Computed values

Be$_3$ZnSeTe$_3$ [Pm, monoclinic]; DFT (PBEsol); theoretical direct gap E$_g$,dir: 1.429 eV
ordered Mg$_{0.75}$Zn$_{0.25}$S [Cmmm, orthorhombic]; PBEsol+D3; theoretical direct gap E$_g$,dir: 1.420 eV
Sc$_2$CS [R3m, rhombohedral]; LDA (VWN) (remark: doubtful: the gap is so narrow that the bands may be crossed or inverted); theoretical direct gap E$_g$,dir: 0.474 eV
MgSbSe2I [C2/m], +0.8% uniaxial strain along [100]; r2SCAN+rVV10; theoretical direct gap E$_g$,dir: 1.545 eV
CsIrO$_2$ [R$\bar{3}$m, rhombohedral]; r2SCAN meta-GGA; theoretical direct gap E$_g$,dir: 2.046 eV
ordered K$_{0.25}$Rb$_{0.75}$ClF [Amm2, orthorhombic], [001]–[100] shear strain: +1.8%; DFT (PBEsol); theoretical direct gap E$_g$,dir: 3.009 eV
Ga$_6$AlN$_7$ [I$\bar{4}$m2, tetragonal]; evGW0@r2SCAN; theoretical direct gap E$_g$,dir: 3.397 eV
CdGa$_2$SnAs$_4$ [I$\bar{4}$2m, tetragonal]; HSE06 hybrid DFT; theoretical direct gap E$_g$,dir: 0.579 eV